First-principles data

* Si₃₆N₂₂C₂₈H₅₄ model of a-SiCN:H at 39 at% H, one He atom, most favorable site in one cell, center to nearest glass atom 2.29 Å before insertion, shortest contact after insertion 2.30 Å for He–H: rev-vdW-DF2 on r²SCAN+rVV10 geometries (remark: not checked against measurements; the glass is a bond-switching model) gas insertion energy E_ins (w.r.t. the free gas, negative for binding) -0.04 eV
* HfCl₄ adsorbed on dehydrated a-SiO₂ with strained, exposed Si sites and a free OH density of 1.4 nm⁻², coverage 0.69 per nm², reacted: split into HfCl3 (on O) and Cl (on Si), 1 Hf-Cl bond opened: r²SCAN+rVV10 (remark: this method missed its lab check; one small patch, and a learned potential made the glass; the surface is metastable, as it has a lower form; other products may be lower) reactive adsorption energy from the gas (negative if exothermic) -2.96 eV
* near-interface oxygen vacancy in a-HfO₂/a-InGaZn₄O₇, at a depth of 5.4 Å in amorphous HfO₂ from interface 1, 3-fold coordinated by Hf: DFT-HSE06 (remark: one site in one model) net magnetic moment (spin only) in charge state +1 1 μ_B, minimum hafnium–hafnium separation across the vacancy in the +1 charge state 3.43 Å, maximum Hirshfeld spin moment on a single atom (Hf), charge state +1 0.26 μ_B
* intermediate (IM) formed from ZrF₄ and SiCl₂ en route to the insertion product Zr(SiCl₂F)F₃ in the gas phase, singlet, both breaking and forming bonds present: PBE0-D3(BJ)//ωB97X-D3(BJ) (remark: not checked against measurements) enthalpy at 298 K with respect to the infinitely separated reactants -87.5 kJ mol⁻¹
* W2C (P-31m), Co on C's site, the lowest of the inequivalent sites: DFT-r2SCAN (remark: not checked against measurements) heat of solution of cobalt (references: bulk Co, diamond-phase carbon) 3.52 eV
* t-Hf₀.₅Zr₀.₅O₂ (space group P42/nmc) co-doped with 3.12% Al and 3.12% Y on cation sites plus 1.56% compensating V_O per O site, no applied stress, one SQS realization with cell contents Hf₁₅Zr₁₅AlYO₆₃: HSE06 on r²SCAN+rVV10 geometries (remark: not checked against measurements) highest occupied energy level vs. that of the polar Pca2_1 polymorph, aligned on the anions -0.10 eV, conduction band edge relative to that of the polar Pca21 phase, with levels aligned at the anions 0.36 eV
* Si(111):H with a single H on every topmost Si atom, surface Si atom (bonded to 4 Si, and to Ru of the adsorbate; 0.8 Å below the adsorbate-free surface's top heavy atom) beside reacted RuO4 (split into Ru (on Si), 2 × OH (with H from the slab, on Si) and 2 × O (on Si)), adsorbate coverage of 0.87 per nm²: r²SCAN+rVV10 (remark: other products may be lower) min. Si-Si bond distance 2.27 Å, d_max(Si–Si) 2.33 Å, r(Si_surf–Ru_ads) 2.49 Å
* clean NiSi(010) surface (indexed in Pnma with b as the shortest axis), C atom (in C2H5Ga; bonded to 3 H and C) of reacted GaEt3 (split into C2H5Ga (on Ni) and 2 × C2H5 (on Si)), adsorbate coverage of 0.89 per nm²: r²SCAN on r²SCAN+rVV10 geometries (remark: the thin slab distorts; the surface is metastable, as it has a lower form; other products may be lower) initial-state Bader charge of C (no core hole) 0.00 e, Bader atomic charge q(C) in the core-hole final state, hole charge counted -1.11 e, core-hole-induced increase in the adsorbate's Bader electron count (overestimates CT) 0.65
* amorphous InGaZnO4 of low density (5.24 g/cm³), metal atom (of those within 4 Å) whose 1s level changes most at an O vacancy (charge +2): r²SCAN ΔSCF (remark: not checked against measurements; a learned potential made the glass; without the cell's charged background, about 0.2 eV higher per unit of positive charge; some sites aren't minima in HSE06; some sites include a lasting rearrangement of the glass) In 3d ⟨ΔEb⟩ over 5 In sites (zero at the mean In binding energy of the film without defects) 0.65 eV, minimum In 3d core-level binding-energy shift over 5 In sites (relative to the In mean in the defect-free film) 0.34 eV, In 3d core-level binding energy shift relative to the In average in the defect-free film (maximum over 5 sites where the atom is In) 1.18 eV
* isolated neutral Ti–Tc atom pair, lowest state found, impact parameter b = 0, vs. Ecm: scalar-relativistic MP2 (remark: not checked against measurements; far from CCSD(T), as second order isn't enough) minimum internuclear distance at a collision energy of 30 eV 1.188 Å
* hydroxylated monoclinic HfO2(-111), with 2.3 terminal OH and 2.3 bridging OH per nm², Cl atom (bonded to Mo, and to Hf of the surface; Cl-Mo 2.77 Å, Cl-surface Hf 2.56 Å) of intact adsorbed MoOCl4, coverage 0.76 per nm²: r²SCAN ΔSCF on r²SCAN+rVV10 geometries (remark: its lab check passed, but had no case like this; partly dissociated, with a bond stretched by over 18%; a bond of the surface opens) Cl 2p3/2 XPS peak position on a binding-energy scale zeroed at the adsorbate-free surface's vacuum level and calibrated with one measured line 203.40 eV
* gaseous SiBr4, name: silicon tetrabromide: CCSD(T)//ωB97X-D3(BJ) (remark: not checked against measurements) electron affinity at the fixed neutral geometry 0.00 eV, adiabatic electron affinity (AEA) 1.13 eV, anion vertical detachment energy 2.79 eV